Formula  Symmetry  Method  Signed inversion gap at the G0W0 level (negative when bands are inverted) [eV]  Class margin from G₀W₀ quasiparticle energies [eV]
CaPb3Se3S  Pm-3m  G₀W₀@HSE06 with spin-orbit coupling  0.39  0.39
Li2Se2  P63/mmc  G₀W₀@HSE06 with spin-orbit coupling  1.78  1.78